Simulation summary

compound  space group  functional  heat released on formation per unit weight in the random phase approximation [kJ/g]
Ba4P2Te  I-42d  derived from the RPA on formation and cohesion (on r2SCAN's orbitals)  1.357
D024 ZrPt3  P63/mmc  derived from the RPA on formation and cohesion (on r2SCAN's orbitals)  0.634
triclinic Co1 Fe1 Li1 Mg2 S5  No. 1  derived from the RPA on formation and cohesion (on r2SCAN's orbitals)  3.195